Calculated properties

CuZnGaSe₃ (#8) by DFT (r2SCAN) => electron effective mass 0.10 m_e
Fr₂CoCrS₄ (#70) by r2SCAN+rVV10 => mean Bader basin volume (Fr) 41.7 Å³, mean Bader basin volume (Co) 12.4 Å³, mean Bader basin volume (Cr) 10.3 Å³, mean Bader basin volume (S) 32.4 Å³
RbHf₂(PO₄)₃ (#167) by DFT (r2SCAN) => shear modulus 55.1 GPa, Young's modulus 145 GPa, Poisson ratio 0.31, density 4.57 g/cm³, hydrostatic bulk modulus 126 GPa, universal anisotropy index 0.97 [experiment: density 4.62 g/cm³ (single crystal, X-ray density, X-ray diffraction)]
Ti₃In (#11) by DFT (r2SCAN) => formation energy -0.20 eV/atom
Hf₃RhZn₂ (#123) by DFT (r2SCAN) => shear modulus 47.8 GPa, Young's modulus 129 GPa, Poisson ratio 0.35, density 12.2 g/cm³, hydrostatic bulk modulus 143 GPa, universal anisotropy index 0.87
Ag₂Au₃Ge (#11) by DFT (r2SCAN) => mean Bader basin volume (Ag) 16.0 Å³, mean Bader basin volume (Au) 19.6 Å³, mean Bader basin volume (Ge) 14.9 Å³
K₂Cr₃Cl₂F₆ (#14) by r2SCAN+U => electrons per atom (filled shells, F 2p) 5.7, band centre from the valence band top (filled shells, F 2p) -6.24 eV
CsVBr₃ (#194) by r2SCAN+U+rVV10 => elastic constant (C11) 36.4 GPa, elastic constant (C12) 11.9 GPa, elastic constant (C13) 8.4 GPa, elastic constant (C33) 46.5 GPa, elastic constant (C44) 5.5 GPa
Ag₅AlF₈ (#82) by DFT (r2SCAN) => hole mass (in the ab plane) 12 m_e, hole mass (along c) 18 m_e
La₂Ir₃Sn (#166) by DFT (r2SCAN) => elastic constant (C11) 228 GPa, elastic constant (C12) 78.7 GPa, elastic constant (C13) 117 GPa, elastic constant (C33) 254 GPa, elastic constant (C44) 17.7 GPa, elastic constant (C14) 3.6 GPa
Cu₅Zn₂Si (#139) by DFT (r2SCAN) => states at the Fermi level 0.25 per eV per atom
Sr₂AgWO₆ (#12) by r2SCAN shifted to the HSE06 gap => calculated onset above band gap 0.12 eV, onset of direct absorption at 10 per μm 2.01 eV, efficiency of an ideal solar cell 0.5 μm thick by direct absorption 20.9 %
Sr2Ca (I4/mmm) by DFT (r2SCAN) => mean Bader charge (Sr) 0.49 e, mean Bader charge (Ca) -0.97 e
RbLiPu₂Br₈ (#10) by r2SCAN+rVV10 => magnetisation 0.28 T
ScSi4B18C (C2/m) by DFT (r2SCAN) => electrons per atom (filled shells, Sc 3d) 1.6, band centre from the valence band top (filled shells, Sc 3d) -3.12 eV, electrons per atom (filled shells, Si 3p) 2.7, band centre from the valence band top (filled shells, Si 3p) -3.12 eV, electrons per atom (filled shells, B 2p) 2.4, band centre from the valence band top (filled shells, B 2p) -4.88 eV
Sr₂MnAlO₅ (#46) by r2SCAN+U => electron mass (along b) 0.38 m_e, electron mass (along c) 0.45 m_e